Computed values

Task: estimate the rev-vdW-DF2 result for CH3NC(CH3)NCH2_ads on ruthenium (10-15).
Answer: shortest C–Ru bond length between adsorbate and surface 2.25 Å, shortest N–Ru bond length between adsorbate and surface 1.92 Å, longest C–N bond in the adsorbed species 1.47 Å and intramolecular C–C bond length of the adsorbed species 1.50 Å